Computed values

Li2SrSnSe4 (space group I-42m, tetragonal) was studied in r²SCAN+rVV10 shifted to the HSE06 gap, where its static refractive index n(0) equals 2.37, its high-frequency dielectric constant equals 5.60, its index of refraction n for 589 nm light equals 2.52, its long-wavelength birefringence equals 0.066, its optical birefringence at 589 nm equals 0.089 and its direct absorption edge (α = 1 μm⁻¹) equals 3.32 eV. Fe3Al4 (space group C2/m) was studied in r2SCAN meta-GGA, where its total magnetic moment per atom equals 0.00 Bohr magnetons per atom. Y2HfCo9 (space group R-3m, rhombohedral) was studied in r2SCAN meta-GGA, where its mean Bader effective charge Q_B of Y equals 1.48 e, its mean Bader effective charge Q_B of Hf equals 1.62 e and its mean Bader effective charge Q_B of Co equals -0.51 e. V3MnRu4 (space group Pmmm, orthorhombic) was studied in r2SCAN meta-GGA, where its bulk elastic modulus equals 247 GPa. ZrAg2 (space group Cmcm, orthorhombic) was studied in r2SCAN meta-GGA, where its orbital-resolved DOS at E_F for Zr 4d (eV⁻¹ per Zr atom) equals 0.58 and its orbital-resolved DOS at E_F for Ag 4d (eV⁻¹ per Ag atom) equals 0.030. Within r2SCAN meta-GGA, Ti2GeSi (space group P21/m, monoclinic) is found to have an unscreened free-electron (Drude) plasma energy of 2.31 eV, a lowest principal unscreened plasma frequency of 2.17 eV, a position of the lowest plasmon resonance of 18.59 eV, a solar absorptance of an opaque sample of 46 %, a T_vis of a 10 nm film of 27 % and a width of the photon-energy range with hyperbolic dispersion of 0.00 eV. Within r²SCAN+rVV10, AgBr2 (space group C2/m) is found to have a plasma energy ħω_p of 3.31 eV, an RMS Fermi velocity of 4.10 ×10⁵ m/s, a product of resistivity and mean free path of 20.0 ×10⁻¹⁶ Ω m², a minimum unscreened plasma frequency of 0.40 eV, a plasma frequency along the direction where it is highest of 4.95 eV and a product of bulk resistivity and mean free path (ρ_0λ) along the optimal axis of 9.78 ×10⁻¹⁶ Ω m². Within HSE06 hybrid DFT, BaYCuS3 (space group Cmcm, orthorhombic) is found to have a calculated energy gap of 2.11 eV.